Simulation summary

| compound | symmetry | case | functional | remark | Bader charge of Ga (ground state) [e] | change in the Bader charge of Ga (from the perfect crystal) [e] |
|---|---|---|---|---|---|---|
| wurtzite GaN | P63mc | In on Ga's site next to a vacancy of N, charge +1, atom: Ga with 3 N at 1.92 to 1.93 Å, 2.0 Å from the defect | DFT-r2SCAN | the vacancy's electrons may be shared out unevenly | 1.33 | -0.28 |